Within GGA-PBEsol, tetragonal CoRuHfSc (space group P4mm) is found to have a formation energy of -0.55 eV/atom.
Within PET-MAD-S 1.6 (machine-learned potential), monoclinic SnIrTe₄ (space group C2/m) is found to have a formation energy of -0.25 eV/atom.
Within AM05, trigonal LiCsTeBr₆ (space group P312) is found to have a formation energy of -1.03 eV/atom.
orthorhombic Ni₅Mg (space group Cmmm) was studied in r2SCAN meta-GGA, where its formation energy equals -0.01 eV/atom.
Within DFT-LDA, orthorhombic Al₆Ga₂Co (space group Immm) (remark: doubtful: it includes the strain energy of another functional's geometry) is found to have a formation energy of -0.19 eV/atom.
Within HSE06 hybrid DFT, Cu2SiSeTe2 (space group Cmc21) is found to have a formation energy of -0.25 eV/atom.
Within r2SCAN meta-GGA, tetragonal SnVO₄ (space group I4₁md) is found to have a formation energy of -2.20 eV/atom.
PdAu2Sn3 (space group R-3c) was studied in r2SCAN meta-GGA, where its formation energy equals -0.26 eV/atom.
monoclinic V₂PdTe₆ (space group C2/m) was studied in r2SCAN+D3(BJ), where its formation energy equals -0.40 eV/atom.
tetragonal Sn₃CdSe₄ (space group P4/mmm) was studied in r2SCAN meta-GGA, where its formation energy equals -0.46 eV/atom.
Within BEEF-vdW, monoclinic GaV₄Ta₄Ge₃ (space group P2/m) (remark: doubtful: it includes the strain energy of another functional's geometry) is found to have a formation energy of -0.22 eV/atom.
Within r2SCAN meta-GGA, CaFeO2Cl (space group C2/m) is found to have a formation energy of -2.32 eV/atom.
trigonal TiWSi₂C₄ (space group P3m1) was studied in r2SCAN+SOC (remark: doubtful: it includes the strain energy of another functional's geometry), where its formation energy equals -0.06 eV/atom.
KZnP (space group P63/mmc) was studied in DFT-LDA, where its formation energy equals -0.49 eV/atom.
monoclinic SnZrHf₂S₈ (space group C2/m) was studied in rev-vdW-DF2, where its formation energy equals -1.37 eV/atom.
tetragonal Cu₄Pd₄Pt (space group I4/mmm) was studied in r2SCAN+rVV10 (remark: doubtful: it includes the strain energy of another functional's geometry), where its formation energy equals -0.09 eV/atom.